At the HSE06 hybrid DFT level, a Si dangling bond (backed by three Si, a centre of the Pb family) near the interface of SiO2/Si(110) interface (model 2) (at a depth of 2.2 Å in the Si from interface 2) (remark: one site in one model; this method failed its lab check) shows an ε_vert(0→-1) − EV(Si) of 1.28 eV, a structural relaxation energy after vertical charging, q = 0 to q = -1 of 0.44 eV, an ε_vert(-1→0) − EV(Si) of 0.33 eV, a structural relaxation energy after vertical charging, q = -1 to q = 0 of 0.51 eV and a configuration-coordinate difference ΔQ between the 0 and -1 charge states of 3.3 amu^½ Å.